With HSEsol+SOC, we obtain for TaPt2Ni in Pmmn a calculated band gap of 0.00 eV.
With PET-OMat-S (machine-learned potential), we obtain for InGa$_4$PN$_3$Sb in Cm a volume of 17.1 Å³ per atom.
With DFT-r2SCAN, we obtain for Y$_3$NiSn$_5$ in P$\bar{6}$2m a density of states within about 0.2 eV of the Fermi level of 0.555 states/eV per atom.
With DFT-r2SCAN, we obtain for Pb$_4$SnS$_5$ (11$\bar{2}$0) in R$\bar{3}$m (film thickness 6.2 Å) an ionization potential of 4.28 eV.
With DFT (LDA), we obtain for a Zr$_\text{Ca}$ center (next to 4 Ag and 4 Zn) in Ca$_3$Ag$_2$Zn in P4/mmm (substitution level 1/12) a density of states within about 0.4 eV of the Fermi level of 0.653 states/eV per atom.
With HISS, we obtain for Ga2S3 in Cmc21 (remark: doubtful) a mean electron effective mass of 0.57 electron masses.
Calculations on an Al$_\text{Pt}^{0}$ center (5-fold site) in LaPt$_2$AlSi in P4/nmm (40-site supercell) with DFT-r2SCAN yield a mean outward shift of the defect site's first shell of neighbours of 0.074 Å and a largest shift of a host atom of 0.163 Å.
Calculations on a V$_\text{Pt}^{0}$ center (4-fold site) in Y$_2$MnPt$_3$Si$_4$ in P$\bar{4}$m2 (30-site supercell) with DFT-r2SCAN yield a mean outward shift of the defect site's first shell of neighbours of 0.009 Å and a largest shift of a host atom of 0.120 Å.
Calculations on PdAl$_2$ (1 1 0) in Fm$\bar{3}$m (film thickness 14.6 Å) with DFT-r2SCAN yield a surface energy of 1.40 J/m².
With r²SCAN+D3(BJ), we obtain for Mg substituting for Ca (6-fold site) in Ca4PdO6 in R-3c (1 in 16) a substitution energy of 0.68 eV.
With DFT-r2SCAN, we obtain for a V$_\text{O}^{0}$ center in Sr$_2$TiTaO$_6$ in Fm$\bar{3}$m (30-site supercell) a density of states within about 0.4 eV of the Fermi level of 0.282 states/eV per atom.
Calculations on Ta$_8$VCr$_3$Fe$_4$ in P4/mmm with PET-OMat-S (machine-learned potential) yield a formation energy of -0.13 eV per atom.